Computed values

Calculations on cubic TaHgO3 (Pm-3m) with PBEsol yield a ΔE_f of -1.9 eV/atom.
With LDA, we obtain for monoclinic In2O3 (C2/m) (remark: doubtful: it includes the strain energy of another functional's geometry) a relative energy E_rel (reference: Ia-3 structure) of 77.53 meV per atom.